First-principles data

α-Ta2C | r2SCAN+SOC | DOS within ~0.4 eV of EF: 0.220 states/eV per atom
ZnCaBa2 (Cmm2) | WC | DOS within ~0.4 eV of EF: 1.194 states/eV per atom